Calculated properties

r2SCAN+rVV10 gives a freestanding (001)-oriented monoclinic ZrO$_{2}$ (P21/c) thin film with a thickness of 6 cation layers (unpassivated slab, 2×1 in-plane supercell, 2 Sc in place of Zr and 1 missing O per 54 Å², dopants in the second cation plane) (remark: not checked against measurements; includes a move of the O vacancy to the surface) a mean change on doping in the bond vectors of cation layer 1 (counted from the face near the dopants) of 0.41 Å, a mean change on doping in the bond vectors of cation layer 2 (counted from the face near the dopants) of 0.25 Å, a mean change on doping in the bond vectors of cation layer 3 (counted from the face near the dopants) of 0.07 Å, a mean change on doping in the bond vectors of cation layer 4 (counted from the face near the dopants) of 0.03 Å, a mean change on doping in the bond vectors of cation layer 5 (counted from the face near the dopants) of 0.02 Å and a mean change on doping in the bond vectors of cation layer 6 (counted from the face near the dopants) of 0.02 Å.